V3PtN [#12] was studied in r²SCAN, where its V–N nearest-neighbor distance equals 1.96 angstrom and its V–Pt nearest-neighbor distance equals 2.67 angstrom.
Within r²SCAN, VNiAu [#107] is found to have a V–Ni nearest-neighbor distance of 2.53 angstrom and a V–Au nearest-neighbor distance of 2.65 angstrom.
Within r²SCAN+rVV10, PdIn6Sb2 [P-62m] is found to have a Pd–In nearest-neighbor distance of 2.84 angstrom and an In–Sb nearest-neighbor distance of 3.03 angstrom.
CaMg2Bi2 [#164] was studied in r²SCAN+rVV10, where its Mg–Bi nearest-neighbor distance equals 2.91 angstrom and its Ca–Bi nearest-neighbor distance equals 3.30 angstrom.
Within r²SCAN+U+rVV10, CoC4O4·4H2O [#15] is found to have a H–O nearest-neighbor distance of 0.97 angstrom, a C–O nearest-neighbor distance of 1.25 angstrom and a Co–O nearest-neighbor distance of 2.06 angstrom.
Rb6Te2O9 [#15] was studied in r²SCAN, where its Te–O nearest-neighbor distance equals 1.82 angstrom and its Rb–O nearest-neighbor distance equals 2.73 angstrom.
Nb5O12F [Pmma] was studied in r²SCAN, where its Nb–O nearest-neighbor distance equals 1.90 angstrom and its Nb–F nearest-neighbor distance equals 2.30 angstrom.
Gd6TeO12 [#148] was studied in r²SCAN, where its Te–O nearest-neighbor distance equals 1.95 angstrom and its Gd–O nearest-neighbor distance equals 2.23 angstrom.